cubic Ta$_{6}$SnPb in Pm-3, cubic; PBEsol; cell length a: 5.286 Å